Computed values

| crystal | space group | case | lab value | theory | ionization potential [eV] |
|---|---|---|---|---|---|
| hafnon (HfSiO4) | - | (110) face, slab thickness = 7.0 Å | - | revPBE | 7.59 |
| rock-salt NaF | Fm-3m | (110) surface, 11.3 Å film | - | DFT-r2SCAN | 6.57 |
| CdHgSTe(11-20) surface | P3m1, no. 156 | slab thickness = 4.4 Å | - | DFT-HSE06 | 6.09 |
| AgP2 | P21/c | (100) surface, 11.3 Å film | - | HSE06+D3(BJ) | 4.36 |
| B1 LiCl(110) surface | - | slab thickness = 19.7 Å | - | DFT-PBE | 6.71 |
| InAlN2(11-20) surface | P3m1, no. 156 | slab thickness = 9.8 Å | - | DFT-PBE | 5.20 |
| CuPt-ordered GaAlAs2(11-20) surface | - | slab thickness = 4.1 Å | - | MS2 | 5.67 |
| PbFI | - | 2D slab, biaxially strained in-plane by +1.5% | - | DFT-HSE06 | 7.28 |
| HfZrO4 | - | (010) film, about 10 Å thick (on the ordered crystal's own axes) | - | DFT-r2SCAN | 7.38 |
| GaAlS3(001) surface | C2/m, no. 12 | slab thickness = 20.3 Å | - | DFT-PBEsol | 6.52 |
| BN | P-6m2 | sheet, 5 layers | - | DFT-r2SCAN | 6.00 |
| AsSbI6 | R3, no. 146 | 2D slab, 1-layer slab | - | HSE06@PBE | 6.39 |
| WZ InP(11-20) surface | - | slab thickness = 8.4 Å | InP (phase not stated): ionisation energy 5.69 eV (photothreshold) | DFT-PBE | 5.39 |
| SrCaPCl | P4/mmm | (110) surface, 12.1 Å film | - | DFT-HSE06 | 3.77 |
| HgZnS2(11-20) surface | R3m, no. 160 | slab thickness = 4.0 Å | - | PBE+D3(BJ) | 5.99 |
| InGaP2(11-20) surface | P3m1, no. 156 | slab thickness = 6.0 Å | - | HSE06@PBE | 5.94 |